## c-silicon, Au_Si-Oᵢ, charge 0, Cs symmetry, atom: the defect's O, with 2 Si as neighbours
DFT-r2SCAN results
angle between two O–Si bonds at the central oxygen atom: 162 deg